Simulation summary

Formula	Case	Method	Result
gas-phase ligand exchange Ti(N(CH3)2)4 + AlCl3 → Ti(N(CH3)2)3Cl + Al(N(CH3)2)Cl2	-	ωB97X-D3(BJ)	length of the first reactant's titanium–nitrogen bond undergoing reaction 1.90 Å; Mayer bond order of the first reactant's reacting titanium–nitrogen bond 0.96; atomic charge of Ti in the first reactant from Hirshfeld population analysis 0.51 e; length of the reacting Al–Cl bond in the second reactant 2.07 Å; Mayer bond order of the reacting Al-Cl bond in the second reactant 1.27; q_Hirshfeld(Al) in reactant 2 0.54 e
first transition state in the aqueous cleavage of the Ti-N bond of Ti(OH)3-NHTi(OH)3 (a cluster model of the oxidised surface of a nitride of Ti) by NH3	3 further explicit waters, etchant at 1 mol/L, a path on which the metal first binds the new group; at this point: Ti-N forms	B3LYP-D4/C-PCM	titanium–nitrogen separation along the bond to the leaving group 2.050 Å; imaginary-mode frequency ν_i (magnitude) 166 cm^-1; internuclear distance of the nascent Ti–N bond 3.069 Å; forming bond–leaving group bond angle 78 deg
first intermediate in the aqueous cleavage of the Ti-N bond of Ti(OOH)(OH)2-NHTi(OH)3 (a cluster model of titanium nitride in peroxide) by HF2⁻	3 further explicit waters, etchant at 1 mol/L, a path on which the metal first binds the new group; at this point: with the bond whole and a new group other than water on the metal	B3LYP-D4/C-PCM	titanium–nitrogen separation along the bond to the leaving group 2.159 Å; titanium–fluorine distance in the new bond 1.900 Å; bond angle between the newly attached and departing groups 140 deg
gas-phase ligand exchange Ti(N(CH3)2)3Cp + AlH3 → TiH(N(CH3)2)2Cp + AlH2(N(CH3)2)	-	ωB97X-D3(BJ)	length of the first reactant's titanium–nitrogen bond undergoing reaction 1.91 Å; Mayer bond order of the first reactant's reacting titanium–nitrogen bond 1.00; atomic charge of Ti in the first reactant from Hirshfeld population analysis 0.44 e; length of the reacting Al–H bond in the second reactant 1.59 Å; Mayer bond order of the reacting Al-H bond in the second reactant 0.95; q_Hirshfeld(Al) in reactant 2 0.49 e